DFT results

La2Pd3AgP4 [C222], Pd-site Pt (4-fold site), 1 in every 9 substituted / DFT (r2SCAN) / energy of substitution 0.08 eV